[WC] TiNb2Zn6 intermetallic in No. 191, (10-10) face, slab thickness = 18.9 Å: DOS within ~0.2 eV of EF = 0.729 states/eV per atom
[r2SCAN meta-GGA] ZnInGa, (001) film, about 12 Å thick (on the ordered crystal's own axes), with Cd for the outermost Ga (remark: doubtful): DOS within ~0.2 eV of EF = 0.404 states/eV per atom
[r2SCAN meta-GGA] Sc4PdIn3 intermetallic in No. 123, (1 1 0) face, slab thickness = 9.3 Å: DOS within ~0.2 eV of EF = 0.726 states/eV per atom
[mBEEF] La4AgZn2Al intermetallic in No. 166: DOS within ~0.2 eV of EF = 0.934 states/eV per atom
[GGA-PBEsol] Y2FeGa6, (111) film, about 15 Å thick (on the ordered crystal's own axes): DOS within ~0.2 eV of EF = 0.483 states/eV per atom, spin polarization P close to the Fermi level = -22.38 %, largest local spin magnetic moment μ_spin = 1.910 Bohr magnetons
[r2SCAN meta-GGA] MgLa3Pt2AuIn2 in No. 38, (1 1 0) face, slab thickness = 8.0 Å: DOS within ~0.2 eV of EF = 0.708 states/eV per atom
[GGA-PBEsol] niobium platinum germanide (NbPtGe) in No. 187, (11-20) face, slab thickness = 6.5 Å: DOS within ~0.2 eV of EF = 0.878 states/eV per atom
[GGA-PBEsol] RuO2 in C2/m, (100) surface, 13.8 Å film: DOS within ~0.2 eV of EF = 0.580 states/eV per atom